Crystal  Space group  Theory  Remark  Result
Pd3Pt5Au4  P4/mmm  r2SCAN meta-GGA  the magnetic order is undecided  largest atomic moment 0.37 μB; magnetisation 0.11 T; size of the spin polarisation at Fermi level 20 %; lead of parallel spins over the best other order 0.0 meV per magnetic atom
trigonal Co2Ni  #164  r2SCAN meta-GGA  -  largest atomic moment 1.92 μB; magnetisation 1.57 T; size of the spin polarisation at Fermi level 68 %; lead of parallel spins over the best other order 57 meV per magnetic atom
orthorhombic LiMnVO4  #63  r2SCAN+U  -  largest atomic moment 4.19 μB; magnetisation 0.00 T; lead of parallel spins over the best other order -10 meV per magnetic atom
LaZr2Pt  P42/nbc  r2SCAN meta-GGA  the magnetic order is undecided  largest atomic moment 0.25 μB; magnetisation 0.00 T; size of the spin polarisation at Fermi level 0.00 %; lead of parallel spins over the best other order -4 meV per magnetic atom